DFT results

RPBE//rev-vdW-DF2 run on the reaction RhHF5* + H* → RhF5* + H2* on Rh(111) (remark: this method puts whole depositions too far uphill) finished: reaction energy (each species adsorbed separately) = -0.35 eV
HSE run on near-interface oxygen vacancy in a-HfO2/a-InGaZnO4, mixed Ga/In/Zn coordination (2/1/1), 2.0 Å inside a-InGaZnO4 from interface 2 (remark: one site in one model) finished: net spin moment (charge state 0) = 0.00 μB, shortest distance across the vacancy, Ga-Ga (charge state 0) = 2.49 Å
r²SCAN run on non-crystalline In-Ga oxide of metal composition In:Ga = 3:1, O atom (bonded to 1 In and 2 Ga; 3.18 Å from the defect) at an O vacancy holding one H (charge +1; as H on metal; the missing O was bonded to 3 In and 1 Ga; nearest metals In at 2.1 Å, In at 2.4 Å, In at 2.5 Å, Ga at 3.2 Å and Ga at 3.4 Å) (remark: not checked against measurements; a learned potential made the glass; includes a lasting rearrangement of the glass; without the cell's charged background, about 0.2 eV higher per unit of positive charge; with the core hole its sign may differ) finished: initial-state O 1s binding-energy shift (relative to its element's mean in the defect-free film) = 0.26 eV, initial-state O 1s binding-energy shift (relative to the same atom without the defect) = 0.22 eV
rev-vdW-DF2 run on the reaction SiBrCH3* → CH3* + SiBr* on Si-terminated NbSi2(10-12) finished: C-Si distance in the transition state (breaking bond) = 2.23 Å, magnitude of the transition state's imaginary frequency (rigid slab) = 246 cm-1, net Bader charge on the adsorbate in the transition state = -0.38 e, zero-point correction to the forward barrier = -0.04 eV
rev-vdW-DF2 run on the reaction Cu(Cp)* + H* → Cu* + CpH* on Al-terminated θ-CuAl2(001) (remark: this method missed its lab check; the saddle is only one stage's, and another may be higher; DFT didn't follow the whole path) finished: activation barrier from the separately adsorbed reactants = 0.84 eV
HSE06 on r2SCAN geometries run on In-Ga-Zn oxide (amorphous, 1:1:2 metal atomic ratio), Zn atom (bonded to 4 O at 1.91 to 2.09 Å), quenched, defect-free, sample ID 1 (remark: such values missed their lab check; a learned potential made the glass; the sign means little, as η is near 1) finished: quadrupole coupling C_Q of ⁶⁷Zn = 16.5 MHz
r2SCAN+rVV10 run on a free-standing (100) film of 8 cation layers cut from tetragonal (P42/nmc) ZrO2, indexed on a 3.6 × 3.6 × 5.2 Å cell, with 4 H2O taken up on each face per 37 Å² cell (remark: not checked against measurements) finished: effective coordination number in cation layer 1 (counted from the surface, mean of both faces) = 6.0, effective coordination number in cation layer 2 (counted from the surface, mean of both faces) = 6.95, effective coordination number in cation layer 3 (counted from the surface, mean of both faces) = 6.7, effective coordination number in cation layer 4 (counted from the surface, mean of both faces) = 6.7
ωB97X-D3(BJ) run on gaseous La(SH)2⁺, singlet, cation of: bis(sulfanyl)lanthanum finished: Hirshfeld charge on the La atom = 1.25 e, Hirshfeld charge on each sulfanyl ligand = -0.12 e
DFT-LDA run on Pca2₁ ZrO2 with Lu on 6.25% and Nb on 6.25% of the cation sites, fully relaxed, single Zr28Lu2Nb2O64 SQS (remark: not checked against measurements) finished: Hill bulk modulus = 220 GPa, Hill shear modulus = 108 GPa
r²SCAN run on molecular H2 interstitial defect in amorphous InZnO (In/Zn = 2/1) (remark: a learned potential made the glass; not checked against measurements; only 4 of 8 sites gave a value) finished: standard deviation over sites beside voids of the lowest single-hop barrier (charge 0, from one H on metal and a hydroxyl to H2) = 0.30 eV, standard deviation over sites beside voids of the lowest single-hop barrier (charge 0, from H2 to one H on metal and a hydroxyl) = 0.14 eV, standard deviation over sites beside voids of the lowest single-hop barrier (charge 0, H2 moves to another place) = 0.31 eV
ωB97M-V//ωB97X-D3(BJ) run on the gas-phase ion-pair formation e⁻ + W(PF3) → W⁺ + PF3⁻ + e⁻ (remark: not checked against measurements; a ground state's spin is unsure) finished: thermochemical threshold energy at 0 K = 8.73 eV
RPBE on rescaled r2SCAN geometries run on TiAlN2 (space group I4_1/amd), neutral Va(N), N chemical potential set to that of the pure element (remark: not checked against measurements) finished: formation energy = 3.12 eV
PBE0-D3(BJ)//ωB97X-D3(BJ) run on gaseous MoMe(CO), name: carbonyl(methyl)molybdenum (remark: the doublet is spin-contaminated, so the true gap may differ much) finished: electronic energy of the doublet relative to the sextet = 0.60 eV
rev-vdW-DF2 run on (101)-oriented alpha-cristobalite SiO2 with 4.9 Q3 Si-OH surface sites per nm², band of the C-C stretch of CH bonded to two C (mixed with the bend of CH bonded to two C; the 2nd highest in wavenumber of 4 such; one mode per cell) at the reacting site after the step O-H* + SiPh(OMe)3 → O-SiPh(OMe)2* + MeOH, slab model with a cell area of 1.6 nm² (remark: not checked against measurements; the product may have lower forms) finished: infrared intensity (per cell, field normal to the surface) = 0.2 km/mol
ωB97M-V/C-PCM//B3LYP-D4 run on HO2⁻-mediated Si–H bond oxidation of the Si model cluster Si(SiH3)F2–H in water, extra explicit H2O: 3, etchant: 1 mol/L, path: alternative to lowest found, mechanism: multistep oxidation (remark: this method missed its lab check; rough, as a constrained structure stands in for a saddle; probably too high, as this functional overestimates saddles with a long O-O bond) finished: Gibbs energy barrier at 25 °C (largest rise from the reactants or any minimum reached first) = 77.4 kJ/mol
r2SCAN+rVV10 run on wurtzite GaN with Ca on 16.7% of the cation sites and Sn on 16.7% of the cation sites, stress-free, one quasi-random Ga32Ca8Sn8N48 cell (remark: not checked against measurements) finished: longitudinal sound speed along c at open circuit = 6.88 km/s
ωB97X-D3(BJ) run on gaseous Si(O)HMe⁻, doublet, anion of: hydrido(methyl)oxosilicon finished: Hirshfeld spin population on the lone H on the central Si = 0.07, Hirshfeld spin population on the methyl ligand = 0.11
optB88-vdW//r2SCAN+rVV10 run on GaN(0001) with θ(OH) = 0.75 and θ(H2O) = 0.25 per top-layer Ga atom, reaction OH* + BuSH → SBu* + H2O (BuSH = butanethiol), 1.05 nm² periodic slab model (remark: not checked against measurements; other bonds change too; the polar slab has an unscreened field; the slab has a lower form) finished: reaction energy (from the separated reactants to the adsorbed products) = -0.67 eV, reaction energy (from the separated reactants to the separated products) = -0.14 eV, desorption energy of the gaseous product = 0.53 eV
PBEsol ΔSCF on r2SCAN geometries run on 4H-carborundum, O(C)–C(Si) center, 4H polytype, charge 0, on the Si site with 4 C at 1.88 to 1.89 Å and the C site with 4 Si at 1.88 to 1.90 Å, atom: O with 3 Si at 1.83 to 1.84 Å, part of the defect (remark: such values missed their lab check) finished: core-level O 1s binding-energy shift (relative to O on C's site at charge +2) = -1.15 eV
GGA-PBEsol run on rutile-type TiO2 with 2 substitutional Al on the Ti sublattice and 1 vacancy on the O sublattice per 8-formula-unit cell, most stable configuration found, (110)-oriented film, +1% in-plane biaxial strain, Cm symmetry, axes of the ideal rutile cell, a ≤ b, monodomain, fixed strain, 0 K (remark: the same calculation in r2SCAN+rVV10 missed its lab check; undoped rutile TiO2 comes out much too soft) finished: lowest principal static permittivity = 31.0, middle principal static permittivity = 37.7, highest principal static permittivity = 121
r²SCAN run on In-Ga-Zn oxide (amorphous, 1:1:4 metal atomic ratio), O atom (bonded to 1 In, 1 Ga and 1 Zn; to 2 In, 1 Ga and 1 Zn without the defect; 3.82 Å from the defect) at interstitial H (charge -1; as H on metal; nearest metals Zn at 1.7 Å, In at 1.8 Å, Zn at 2.6 Å, Ga at 3.2 Å and Zn at 3.2 Å) (remark: not checked against measurements; a learned potential made the glass; usually not the lowest form at this charge; without the cell's charged background, about 0.2 eV higher per unit of positive charge; with the core hole its sign may differ) finished: initial-state O 1s binding-energy shift (relative to its element's mean in the defect-free film) = 0.18 eV, initial-state O 1s binding-energy shift (relative to the same atom without the defect) = -0.43 eV
HSE06 at r2SCAN's lattice run on elemental silicon, O(i)–N(Si) center, charge -1, C1 symmetry, local vibrational mode: the highest of 4, an asymmetric Si-O-Si stretch finished: harmonic wavenumber (64-site cell, one k-point) = 1098 cm-1
rev-vdW-DF2 run on BCl3 adsorbed on Mo(110) (remark: this method missed its lab check) finished: adsorption energy (negative if bound) = -2.15 eV, formation energy (against HCl(g), BH3(g) and H2(g)) = -4.57 eV
scalar-relativistic MP2 run on isolated neutral F–Mn diatomic system, lowest electronic state found, relative to the separated-atom limit (remark: not checked against measurements) finished: interaction energy (0.9 Å apart) = 48.25 eV, interaction energy (1 Å apart) = 29.26 eV, interaction energy (1.1 Å apart) = 16.84 eV, interaction energy (1.2 Å apart) = 8.102 eV, interaction energy (1.3 Å apart) = 2.753 eV, interaction energy (1.4 Å apart) = -0.488 eV
ωB97M-V//ωB97X-D3(BJ) run on removal of one fluorine atom from an isolated SbF5 molecule to leave SbF4 (remark: not checked against measurements; unsure, as CCSD(T) disagrees) finished: bond dissociation energy at 0 K = 4.14 eV
HSE06 on r2SCAN geometries run on InGaZnO4 in a low-density amorphous state at 5.53 g/cm³, In atom (bonded to 5 O; to 6 O without the defect; 2.61 Å from the defect) at an O vacancy (charge 0; the missing O was bonded to 2 In, 1 Ga and 1 Zn; nearest metals Zn at 1.5 Å, Ga at 1.6 Å, In at 2.3 Å, In at 2.6 Å and Zn at 3.8 Å) (remark: such values missed their lab check, which had only other elements; a learned potential made the glass) finished: quadrupole coupling C_Q of ¹¹⁵In = -211 MHz
HSE06//r2SCAN+rVV10 run on initially uncovered monoclinic-phase HfO2 (-111) facet following adsorption of 1.5 HCl per square nanometre, removal of one surface atom as H2O(g), in-plane supercell area: 1.31 nm2 (remark: not checked against measurements; an upper bound) finished: removal energy (at the easiest site found, with any ligands taken from the surface) = 2.44 eV
r2SCAN+rVV10 run on indium monophosphide, Ti(i) (remark: this charge state isn't settled) finished: Bader charge of the Ti atom (defect charge +4) = 1.56 e
B3LYP-D4/C-PCM run on intermediate in the aqueous cleavage of the Sn-O bond of Sn(OH)3-OGa(OH)2(H2O) (a cluster model of an oxide of In, Ga, Zn or Sn, such as IGZO or ITO) by F⁻, 3 further explicit waters, etchant at 1 mol/L, a path on which the metal first binds the new group; at this point: with the bond whole and a new group other than water on the metal finished: Sn-O distance (bond to the leaving group) = 2.150 Å, Sn-F distance (new bond) = 2.030 Å, angle between the new bond and the bond to the leaving group = 171 degrees
transition-state theory on rev-vdW-DF2//r2SCAN+rVV10 run on Ru (0001), bare, reaction Hf(NEtMe)4 → C12H31HfN4* + H* (by C-H scission; Hf(NEtMe)4 = tetrakis(ethylmethylamido)hafnium), surface cell area 1.01 nm², p = 10 Pa (remark: this method missed its lab check on sticking probabilities; crowded by its periodic images) finished: Arrhenius activation energy of the reaction from the adsorbed state (250 °C) = 0.28 eV, log10 of the rate constant of the reaction from the adsorbed state in s⁻¹ (250 °C) = 10.4, log10 of the reverse rate constant in s⁻¹ (250 °C) = 4.5, log10 of the reaction probability per collision (250 °C) = 0.0
ωB97X-D3(BJ) run on gas-phase ligand-exchange reaction SiH2Cl2 + BH3 → SiH3Cl + BH2Cl finished: Si-H distance (new bond in the first product) = 1.48 Å, Si-H Mayer bond order (new bond in the first product) = 0.95, Hirshfeld charge on the Si in the first product = 0.34 e
GGA-PBEsol run on ZrMoP (space group P-62m), r2SCAN lattice parameters and atomic positions finished: ballistic conductance per area (across the (0001) plane) = 0.344 ×10¹⁵ S/m², ballistic conductance per area (across the (10-10) plane) = 0.212 ×10¹⁵ S/m², ballistic conductance per area (across the (11-20) plane) = 0.215 ×10¹⁵ S/m², ballistic conductance per area (across the (10-11) plane) = 0.322 ×10¹⁵ S/m²